Calculated properties

## BaMg2Si2 (space group I4/mmm), (100) facet, 11.5 Å film
HSE06 results
work function: 3.18 eV